We ran PET-MAD-S 1.6 (machine-learned potential) on SbGa3N4 (Pm) (remark: without LO-TO splitting) and found that its highest optical phonon frequency at Γ is 760 cm⁻¹.